Simulation summary

Ag1 Ni1 Pd1 Sn1 in #119; PBEsol; second-order elastic constant C44 68.00 GPa; direction-averaged ω_p 6.892 eV; unscreened plasma energy in the basal plane 6.776 eV; unscreened plasma frequency along c 7.120 eV; product of resistivity and electron mean free path, averaged over directions 7.967 10⁻¹⁶ Ω m²; ρλ figure of merit for basal-plane transport 8.067 10⁻¹⁶ Ω m²
Al3 Ir1 in #164; PET-OMat-S (machine-learned potential); average volume per atom 15.6 A^3/atom
ordered Cs0.5Rb0.5HS in #6, +1.5% biaxial strain in the (100) plane, other dimensions held; r2SCAN; theoretical E_g (direct) 3.542 eV
Sc4InAl2N7 in R3m; PET-MAD-S 1.6 (machine-learned potential); bulk modulus K 212 GPa
NaSrP in F-43m; DD-PBE0; theoretical VBM–CBM gap 2.47 eV
Ga1 Ir1 Ru1 V1 in #216, at 1.5 GPa; r2SCAN+rVV10; net spin moment 0.25 μB/atom
Ga1 La2 Ni1 O6 in #148; PBEsol; min. optical phonon freq. at Γ (imag. as negative) 35.27 cm⁻¹
Ca2AuZn3 in R-3m; HSE06; bulk modulus K 55 GPa